Simulation summary

With MACE-MPA-0 (machine-learned potential), we obtain for monoclinic ordered Cd0.5Zn0.5Se (space group Cm) a cell volume per atom of 26.9 A^3/atom.
With GLLB-SC, we obtain for an atomically thin sheet of BiSbTe3 (+1% in-plane biaxial strain) a calculated band gap of 1.32 eV.
Calculations on hexagonal ordered Co2In0.5Ga0.5 (space group P-6m2) with MACE-MPA-0 (machine-learned potential) yield a Hill-averaged shear modulus GH of 43.32 GPa, a VRH-averaged elastic modulus E of 119.6 GPa, a C11 of 265.7 GPa, a C12 of 170.8 GPa, a C13 of 76.58 GPa and a C33 of 325.3 GPa.
Calculations on trigonal ordered GaSe0.75S0.25 (space group P3m1) with r²SCAN yield a calculated band gap of 1.34 eV.
Calculations on rhombohedral RbLaS2 (space group R-3m) (-2.4% (10-10) biaxial strain) with PBEsol yield an energy difference ΔE with respect to the unstrained lattice of 8.483 meV per atom and an average of the two in-plane principal stresses (tension taken as positive) of -1.956 GPa.
With PET-OMat-S (machine-learned potential), we obtain for monoclinic MnCoTe2S2 (space group Pm) (+3.6% (001) biaxial strain) an energy difference ΔE with respect to the unstrained lattice of 27.34 meV per atom and an average of the two in-plane principal stresses (tension taken as positive) of 5.523 GPa.
With PBE, we obtain for hexagonal Mo2N (dimolybdenum nitride) (space group P63/mmc) a D(E) averaged from about 0.2 eV below to about 0.2 eV above EF of 0.820 states/eV per atom.
Calculations on orthorhombic Sc2AlInN4 (space group Pmm2) (biaxially strained by -2.4% in the (001) plane, cell otherwise fixed) with SevenNet-l3i5 (machine-learned potential) yield an energy difference ΔE with respect to the unstrained lattice of 19.89 meV per atom and an average of the two in-plane principal stresses (tension taken as positive) of -12.40 GPa.
Calculations on monoclinic ordered Sc0.5In0.5N (space group C2/m) (-1.5% (001) biaxial strain) with PET-MAD-S 1.6 (machine-learned potential) yield an energy difference ΔE with respect to the unstrained lattice of 6.567 meV per atom and an average of the two in-plane principal stresses (tension taken as positive) of -6.067 GPa.
Calculations on orthorhombic MgCdZn2O4 (space group Pmm2) (biaxially strained by -3% in the (100) plane, cell otherwise fixed) with LDA yield an energy difference ΔE with respect to the unstrained lattice of 24.09 meV per atom and an average of the two in-plane principal stresses (tension taken as positive) of -10.64 GPa.
Calculations on MnCoSn2 (space group P2/m) with PBEsol yield a formation enthalpy of -0.09 eV/atom.
Calculations on triclinic BaCdAs2O7 (space group P-1) with PBEsol yield a cell volume per atom of 14.6 A^3/atom.
With SevenNet-l3i5 (machine-learned potential), we obtain for rhombohedral LiBiO3 (lithium bismuthate) (space group R-3c) a Hill-averaged shear modulus GH of 54.08 GPa, a VRH-averaged elastic modulus E of 136.6 GPa, a C11 of 175.0 GPa, a C12 of 64.85 GPa, a C13 of 64.12 GPa and a C33 of 133.8 GPa.
Calculations on orthorhombic ordered Hf0.5Ti0.5Si2 (space group Amm2) (uniaxially strained by -0.75% along [100]) with PBEsol yield a cell volume per atom of 15.0 A^3/atom.
Calculations on AlB2-type titanium diboride (pressure: 16 GPa) with CHGNet 0.3.0 (machine-learned potential) yield a lowest zone-center optical phonon frequency (negative if imaginary) of 234.9 cm-1.
With PBEsol, we obtain for Mn2RuPt (space group P4/mmm) (at 2 GPa) an a of 3.030 angstrom, a c lattice constant of 5.883 angstrom, a ρ_calc of 12.48 g/cm³, an average nearest-neighbor distance of 2.584 angstrom and a mean bond length between the Mn site and its 14 nearest neighbours of 2.771 angstrom.
With PBE+D3(BJ), we obtain for a sheet of Bi2S3 (on the lattice of Bi2Se3) an ionisation energy of 6.50 eV.
Calculations on orthorhombic VCo2NiSi2 (space group Pmc21) (+1.6% (001) biaxial strain) with SevenNet-0 (machine-learned potential) yield an energy difference ΔE with respect to the unstrained lattice of 3.026 meV per atom and an average of the two in-plane principal stresses (tension taken as positive) of 2.421 GPa.
Calculations on trigonal Sn2SiGe3 (space group P3m1) (-1.5% (0001) biaxial strain) with PBEsol yield a cell volume per atom of 25.4 A^3/atom.
With PBE, we obtain for monoclinic Fe3CoB4 (space group Pm) (-0.75% (001) biaxial strain) a D(E) averaged from about 0.2 eV below to about 0.2 eV above EF of 0.673 states/eV per atom, a near-EF spin polarization of -70.28 %, a maximum site-projected spin moment of 1.315 Bohr magnetons, an energy difference ΔE with respect to the unstrained lattice of 1.195 meV per atom and an average of the two in-plane principal stresses (tension taken as positive) of -3.365 GPa.
Calculations on VPtS4 (space group P2/m) (at 2 GPa) with PBE yield a D(E) averaged from about 0.2 eV below to about 0.2 eV above EF of 0.421 states/eV per atom, a near-EF spin polarization of 73.57 % and a maximum site-projected spin moment of 1.115 Bohr magnetons.
With PBE+D3(BJ), we obtain for BaHg2SnO5 (space group P3m1) a cell volume per atom of 15.0 A^3/atom.
With r²SCAN, we obtain for NaMgPO3 (space group Cmcm) a cell volume per atom of 12.8 A^3/atom.
Calculations on GaAlP2 (space group R3m) (R3m order with 50% unlike pairs) with MACE-MPA-0 (machine-learned potential) yield a cell volume per atom of 20.8 A^3/atom.
Calculations on a sheet of InGaSSe (-1.5% biaxial strain in its plane) with SevenNet-0 (machine-learned potential) (remark: without LO-TO splitting) yield a highest phonon wavenumber at q = 0 (without LO–TO splitting) of 281 cm-1.
Calculations on IrCo (space group R-3m) (-2.4% biaxial strain in the (0001) plane) with WC yield a D(E) averaged from about 0.4 eV below to about 0.4 eV above EF of 1.255 states/eV per atom and a maximum site-projected spin moment of 1.344 Bohr magnetons.
Calculations on monoclinic ordered NiGe0.125Si0.875 (space group Pm) (biaxially strained by +3% in the (100) plane, cell otherwise fixed) with r²SCAN yield a D(E) averaged from about 0.4 eV below to about 0.4 eV above EF of 0.306 states/eV per atom, an energy difference ΔE with respect to the unstrained lattice of 23.55 meV per atom and an average of the two in-plane principal stresses (tension taken as positive) of 9.375 GPa.
With PBE, we obtain for tetragonal Cs2LiLaCl6 (cesium lithium lanthanum chloride) (space group P4/mmm) (-3% (001) biaxial strain) an energy difference ΔE with respect to the unstrained lattice of 9.355 meV per atom and an average of the two in-plane principal stresses (tension taken as positive) of -1.371 GPa.
Calculations on an atomically thin sheet of SiS2 (silicon(IV) sulfide) with HSEsol yield a calculated band gap of 2.69 eV.
Calculations on tetragonal AgCuIn (space group I4mm) (uniaxially strained by +1% along [001]) with PBEsol yield a cell volume per atom of 16.5 A^3/atom.
With r²SCAN, we obtain for trigonal CdHgZn2S4 (space group P3m1) (+2% (10-10) biaxial strain) a lowest zone-center optical phonon frequency (negative if imaginary) of 29.80 cm-1.
With r²SCAN, we obtain for TiMoCSi (space group R3m) a D(E) averaged from about 0.2 eV below to about 0.2 eV above EF of 0.734 states/eV per atom and a Fermi velocity averaged over the Fermi surface of 3.555 10⁵ m/s.